compound; case; method; remark; areal density of Hf(film)–Ti(electrode) contacts [per nm²]; minimum d(Hf–Ti) across the interface (film Hf, electrode Ti) [angstrom]; average Hf(film)–Ti(electrode) bond length [angstrom]; areal density of Zr(film)–Ti(electrode) contacts [per nm²]; minimum d(Zr–Ti) across the interface (film Zr, electrode Ti) [angstrom]; average Zr(film)–Ti(electrode) bond length [angstrom]
TiN/o-Hf0.5Zr0.5O2/TiN stack in short circuit ((001)-oriented Pca2_1 film, Ti-terminated (111) electrodes); 8 cation planes thick, ordered alloy, rock-salt TiN strained to fit the film, abrupt single-domain model, polarization counted from cubic fluorite, with 1/2 O removed and 1/2 F added for each outermost cation at its top interface, polarized away from the top interface, at the interface that the polarization points away from; r²SCAN+rVV10; "not checked against measurements; the film became distorted at an interface"; 13.9; 2.96; 3.47; 11.4; 2.98; 3.42